Simulation summary

Calculations on Heusler CuAuZn2 [Fm-3m] with r2SCAN, for the best-conducting or the mean polarisation yield an energy of the lowest plasmon for the best-conducting or the mean polarisation of 12.99 eV.
Calculations on Sn₂PbCa₃ [Cmcm, no. 63] with r2SCAN, for the best-conducting or the mean polarisation (remark: above a zero of ε1 at 0.77 eV that is too damped to count) yield an energy of the lowest plasmon for the best-conducting or the mean polarisation of 11.73 eV.
Calculations on AuNaCs [Cmcm, no. 63] with r2SCAN, for the best-conducting or the mean polarisation (remark: above a zero of ε1 at 0.92 eV that is too damped to count) yield an energy of the lowest plasmon for the best-conducting or the mean polarisation of 6.78 eV.
Calculations on Al₂Pd₂Sr [I4/mmm, no. 139] (wavelength: 633, thickness: 10) with PBEsol, for the best-conducting or the mean polarisation (remark: above a zero of ε1 at 3.81 eV that is too damped to count) yield an energy of the lowest plasmon for the best-conducting or the mean polarisation of 12.61 eV.
Calculations on KIr2Sb2 [I4/mmm] with r2SCAN+rVV10, for the best-conducting or the mean polarisation yield an energy of the lowest plasmon for the best-conducting or the mean polarisation of 0.84 eV.
With r2SCAN, for the best-conducting or the mean polarisation, we obtain for PtSr₂As [Fm3̄m, no. 225] an energy of the lowest plasmon for the best-conducting or the mean polarisation of 1.67 eV.
Calculations on Sn₃Au₂Mg₃ [Imm2, no. 44] with r2SCAN, for the best-conducting or the mean polarisation yield an energy of the lowest plasmon for the best-conducting or the mean polarisation of 12.07 eV.
Calculations on Na20Sr6P3 [P-3] (wavelength: 633, thickness: 10) with PBEsol, for the best-conducting or the mean polarisation yield an energy of the lowest plasmon for the best-conducting or the mean polarisation of 5.03 eV.